1. α-PbO [P4/nmm, tetragonal]: r2SCAN+rVV10 theoretical electronic band gap 1.5 eV [experimental value: band gap 1.9 eV (tetragonal, indirect)]
2. GeF4 [C2/c, monoclinic]: HSE06+BSE E_B of the lowest-lying direct exciton 3.767 eV, lowest bright exciton energy 5.294 eV, n at 589 nm including e–h interaction 1.440